| compound | symmetry | system | functional | remark | work function [eV] | lab value |
|---|---|---|---|---|---|---|
| PbCl2 | - | Te substitutional on Cl (Te(Cl)) in a sheet, x_Te = 7.14% | DFT (PBEsol) | doubtful | 6.49 | - |
| hcp Cu | - | (10-10) surface, thickness t = 10.9 Å | DFT (PBE) | - | 4.67 | Cu (Fm-3m): work function = 4.65 eV (clean metal electrode) |
| NiSi | Pmmn | (001) surface, 14.0 Å film | DFT (r2SCAN) | - | 4.64 | NiSi (Pnma): work function = 4.7 eV |
| CoPt | - | (11-20) thin film, thickness ≈ 8 Å, indexed as {110} in the underlying cubic cell, Ir substituted for the outermost Co | optB88-vdW | - | 5.01 | - |